Calculated properties

Compound & Case & Theory & Remark & G(product complex) − G(separated reactants) at 25 °C [kJ/mol] \\
\hline
aqueous reaction of two HF cleaving the Si-C bond of the SiC-or-SiCO cluster model Si(OH)F$_2$-CH$_2$SiH$_3$ & 3 extra explicit H2O, [preassociated etchant] = 1 M, associative mechanism & LC-ωPBE-D3(BJ)/SMD//B3LYP-D4 & this method missed its lab check & -80.2 \\
silicon nitride wet-etch step in which water, aided by H$_2$SO$_4$, cleaves the Si-N bond of the model cluster Si(OH)$_3$-N(SiH$_3$)$_2$ in aqueous solution & 3 extra explicit H2O, [preassociated etchant] = 1 M, associative mechanism & ωB97M-V/SMD//B3LYP-D4 & this method missed its lab check & -14.4 \\
etch reaction of SiF$_3$-SiH$_3$ with NH$_4$⁺/F⁻ (silicon cluster model, Si-Si bond breaking, aqueous) & 3 extra explicit H2O, [preassociated etchant] = 1 M, associative mechanism & ωB97M-V/SMD//B3LYP-D4 & this method missed its lab check & -132.2 \\
the aqueous cleavage of the Si-Ge bond of SiH2(GeH3)-GeH3 (a cluster model of SiGe) by F⁻ & 1 further explicit water, etchant at 1 mol/L, associative path & DLPNO-CCSD(T)/CBS//B3LYP-D4 plus ωB97M-V/SMD solvation & this method missed its lab check; with so few waters the separated reactants lie too high, so the etchant seems too reactive & -57.4 \\
aqueous-phase scission of the titanium–oxygen bond in Ti(OH)$_3$-OTi(OH)$_3$ (a molecular model for TiO$_2$) by HF & no additional explicit waters, 1 M etchant, path with the incoming group binding the metal first & r2SCAN-D4/SMD//B3LYP-D4 & this method missed its lab check; includes the metal's uptake of water; the metal may hold too few waters; forms with a further bridge, which can be much lower, were left out & -20.3 \\
the aqueous cleavage of the Zr-O bond of Zr(OH)3-OZr(OH)3 (a cluster model of ZrO2) by HF2⁻ & 3 further explicit waters, etchant at 1 mol/L, a path on which the metal first binds the new group & PBE0-D3(BJ)/SMD//B3LYP-D4 & this method missed its lab check; includes the metal's uptake of water; the metal may hold too few waters; forms with a further bridge, which can be much lower, were left out & -102.9 \\
the aqueous cleavage of the Si-N bond of Si(NH2)2-NH in the ring Si(NH2)2NH(SiH2NH)3 (a cluster model of silicon nitride) by HF2⁻ & 3 further explicit waters, etchant at 1 mol/L, associative path & ωB97M-V/C-PCM//B3LYP-D4 & this method missed its lab check & -43.8 \\
the aqueous cleavage of the Si-O bond of SiH3-OH by F⁻ & 3 further explicit waters, etchant at 1 mol/L, associative path & PBE0-D3(BJ)/SMD//B3LYP-D4 & this method missed its lab check & 80.3 \\
the aqueous cleavage of the Si-Si bond of SiH2(OH)-SiH3 (a cluster model of silicon) by HF2⁻ with NH4⁺ & 3 further explicit waters, etchant at 1 mol/L, its parts already together, associative path & r2SCAN-D4/SMD//B3LYP-D4 & this method missed its lab check & -100.0 \\
wet-etch step in which aqueous OH⁻ and N(CH$_3$)$_4$⁺ together break the Ge-Si bond of the SiGe model Ge(OH)$_3$-SiH$_3$ & 3 extra explicit H2O, [preassociated etchant] = 1 M, associative mechanism & PBE0-D3(BJ)/SMD//B3LYP-D4 & this method missed its lab check & -19.2 \\
Si-Si bond-breaking attack of OH⁻(aq) on the SiF$_3$-SiH$_2$SiH$_3$ cluster model of silicon & associative pathway, 3 additional explicit waters, etchant concentration 1 mol/L & r2SCAN-D4/SMD//B3LYP-D4 & this method missed its lab check & -166.9 \\
H$_3$PO$_4$ attack on the Si-O bond of SiF$_2$-O in the SiF$_2$O(SiH$_2$O)$_4$ ring, a cluster model of SiO$_2$, in water & associative pathway, 3 additional explicit waters, etchant concentration 1 mol/L & LC-ωPBE-D3(BJ)/SMD//B3LYP-D4 & this method missed its lab check & 33.9 \\